DFT results

erbium-doped Hf0.5Zr0.5O2, monoclinic P21/c polymorph, 6.25% cation-site substitution, 1.56% of O sites vacant as compensation, in-plane cell vectors of the polar phase's (111) plane scaled by +2% biaxial strain, own orientation of lowest energy, one special quasi-random Hf15Zr15Er2O63 cell
functional: PBEsol
remark: not checked against measurements
energy relative to the polar Pca21 film: -8.9 meV per formula unit

InGaZnO4:Sb (R3m) at a doping concentration of 4.9×10²⁰ cm⁻³ (4% of Zn replaced), Ga and Zn in separate layers, periodic neutral dopants, undoped r2SCAN lattice, site symmetry m
functional: r2SCAN
remark: not checked against measurements
mean nearest-neighbor distance of Sb: 2.130 Å
shortest nearest-neighbor distance of Sb: 2.062 Å
longest nearest-neighbor distance of Sb: 2.166 Å
displacement of Sb from the lattice site: 0.25 Å
mean nearest-neighbor distance of the replaced atom in the undoped host: 1.987 Å
mean linear lattice strain if the cell were freed: 0.232 %

isolated Al2O3(001) slab of 6 cation layers built from the θ phase (C2/m), orientation given for a 11.8 × 2.9 × 5.6 Å bulk cell, uncapped film at its equilibrium in-plane lattice constants, areas referred to the as-cut film
functional: LDA on r²SCAN+rVV10 geometries
remark: not checked against measurements
surface energy (mean of both faces): 2.13 J/m2

breaking of the Si–C bond in SiF3-CH2SiH3 (model cluster for SiC or SiCO) by aqueous H3PO4, 3 extra explicit H2O, [etchant] = 1 M, associative alternative to the lowest pathway found
functional: ωB97M-V/SMD//B3LYP-D4
remark: this method missed its lab check
Gibbs energy barrier at 25 °C (largest rise from the reactants or any minimum reached first): 160.0 kJ/mol